| Compound | Case | Functional | Remark | Segregation energy from the same sort of site in bulk CuAl2 (negative if bound) (most stable site) [eV] |
|---|---|---|---|---|
| θ-CuAl$_{2}$ (101)[010] symmetric tilt grain boundary with Sn replacing Cu | with 1.08 solute atoms per square nanometre | DFT (r2SCAN) | not checked against measurements; a lower structure of the clean boundary exists | -0.45 |